Calculated properties

Ag at the Σ3 symmetric tilt GB (coherent twin, plane (112), axis [1-10]) in bcc W, 1.36 solutes per nm² of boundary by RPBE (remark: the same calculation in r2SCAN missed its lab check) → most negative segregation energy among the sites, from the most stable site in bulk W (negative = attractive) -0.47 eV